According to HSE12s, NaCl-type SnSe (+2.4% axial strain along [110] at fixed cross-section) has an energy relative to the unstrained cell of 4.346 meV/atom and a uniaxial stress, positive in tension of 2.110 GPa.
According to PBEsol+SOC, antiperovskite La₃AlC has a density of states within about 0.2 eV of the Fermi level of 0.784 states/eV per atom.